DFT results

Within HSE06+D3, Mg2SbN3 (Cmcm) is found to have a computed minimum direct energy gap of 2.82 eV and a ρ of 4.82 g/cm³.
MnFeAl (P6<sub>3</sub>/mmc) was studied in r2SCAN, where its cell volume per atom equals 13.3 Å^3/atom.
Within r2SCAN, LaNi3CuZn (P2/m) is found to have a shear modulus μ of 53 GPa and a Young's modulus E of 138 GPa.
argutite (germanium(IV) oxide) was studied in r2SCAN, where its ρ equals 6.22 g/cm³ and its cohesive energy per atom equals 5.00 eV per atom. In the lab, it shows a density of 6.239 g/cm³ (tetragonal, 298 K) and a cohesive energy of 340.9 kcal/mol (rutile).
Pr<sub>2</sub>Au<sub>5</sub>Zn<sub>5</sub> (Pmmm) was studied in r2SCAN+rVV10 (remark: 4f moments left out), where its net magnetic moment μ equals 0.00 μ_B/atom.
Within r2SCAN, quartz-type boron arsenate (P3<sub>1</sub>21) is found to have an E<sub>f</sub>(V_O) at the surface of 0.34 eV.
Sc<sub>5</sub>Ru (C2/m) was studied in r2SCAN, where its ρ equals 4.06 g/cm³, its decomposition energy ΔE<sub>d</sub> (compound minus competing phases) equals 33 meV/atom, its cohesive energy per atom equals 4.63 eV per atom and its total DOS at the Fermi energy equals 0.77 per eV per atom.
CuCrP<sub>2</sub>Se<sub>6</sub> (CCPSe) (C2) was studied in r2SCAN+rVV10, where its cell volume per atom equals 22.2 Å^3/atom.
Within r2SCAN, Y<sub>6</sub>In<sub>3</sub>O<sub>2</sub> (I4/mmm) is found to have a cell volume per atom of 24.6 Å^3/atom.
Within r2SCAN, the (105) surface of Ag<sub>3</sub>BeTe<sub>4</sub> (I-42m) is found to have a surface energy γ of 0.21 J/m².
Within r2SCAN+rVV10, Bi2ZnO4 (C2/m) is found to have a cell volume per atom of 14.7 Å^3/atom.
Ho2Ni3Ir (R-3m) was studied in r2SCAN, where its shear modulus μ equals 55 GPa and its Young's modulus E equals 148 GPa.
Within r2SCAN, against HSE06's band edges, the H<sub>i</sub> defect in OsSe<sub>2</sub> (osmium diselenide) (Pnnm) is found to have a ΔE<sub>form</sub>(H_i, q = +1) at the VBM of 0.95 eV.
stannite-type CuZn<sub>2</sub>InSe<sub>4</sub> was studied in HSE06 with spin-orbit coupling where it matters, at 300 K, where its valence-band DOS effective mass m<sub>d</sub>* from HSE06 equals 0.66 m_e.
Within DD-r2SCANH with spin-orbit coupling, monoclinic silver antimony disulfide (C2/c) is found to have a bandgap difference (lowest direct − fundamental, DD-r2SCANH) of 0.17 eV.
Cs<sub>3</sub>LaF<sub>6</sub> (P2<sub>1</sub>/c) was studied in r2SCAN, where its STH binding energy equals 1.80 eV and its separation between the STH level and the top of the valence band equals 4.75 eV.